Computed values

According to r2SCAN with HSE06 band edges, Al_Ti in O8Sn3Ti (space group Immm) (remark: further charges may be stable) has a spectral width of the emission at T = 300 K (e⁻ capture, initial q = 0) of 0.63 eV.